DFT results

When Zn2In3(100) surface in P4/mbm, No. 127 (3.6 Å thin film) is calculated with DFT-r2SCAN (remark: doubtful), the work function Φ is 4.0 eV.
When La3IrPt2(100) surface in C2/m, No. 12 (20.6 Å thin film) is calculated with DFT-HSE06, the work function Φ is 3.1 eV.
We ran DFT-HSE06 on the (100) surface of ScV2 in I4/mmm (7.9 Å film) and found that its work function Φ is 3.2 eV.
We ran DFT-PBEsol on a slab cut parallel to the (110) plane of Ca2Pd2In3 (thickness ≈ 8 Å, indices referred to the ordered cell, Li substituted for the outermost Ca) and found that its work function Φ is 4.0 eV.
We ran DFT-r2SCAN on Co2PdNi2(10-11) surface in R-3m, No. 166 (6.6 Å thin film) and found that its work function Φ is 4.6 eV.
When Ta4W3Mo4(110) surface in C2/m, No. 12 (4.4 Å thin film) is calculated with DFT-HSE06, the work function Φ is 4.5 eV.
We ran DFT-PBEsol on HfNbTi2C4(010) surface in Cm, No. 8 (4.7 Å thin film) and found that its work function Φ is 3.9 eV.
When PdZn5(110) surface in Amm2, No. 38 (5.8 Å thin film) is calculated with rev-vdW-DF2, the work function Φ is 4.4 eV.
When the (100) surface of Ba2SrAg in Pnma (8.5 Å film) is calculated with vdW-DF-cx, the work function Φ is 0.7 eV.
We ran DFT-r2SCAN on SrPd2Bi(010) surface in Pna21, No. 33 (9.7 Å thin film) and found that its work function Φ is 3.5 eV.
When Sc2PdAg(110) surface in Fm-3m, No. 225 (7.0 Å thin film) is calculated with rev-vdW-DF2, the work function Φ is 3.7 eV.
We ran DFT-r2SCAN on Zr6Zn5In(001) surface in Immm, No. 71 (6.5 Å thin film) and found that its work function Φ is 3.9 eV.
We ran DFT-HSE06 on ScRhCoIn(110) surface in F-43m, No. 216 (6.6 Å thin film) and found that its work function Φ is 3.9 eV.
When V8W(101) surface in I4/mmm, No. 139 (5.7 Å thin film) is calculated with DFT-PBEsol, the work function Φ is 3.9 eV.
We ran DFT-r2SCAN on Pd4Te(110) surface in P-421c, No. 114 (11.4 Å thin film) and found that its work function Φ is 4.6 eV.
When FePt8(100) surface in I4/mmm, No. 139 (8.3 Å thin film) is calculated with DFT-HSE06, the work function Φ is 5.0 eV.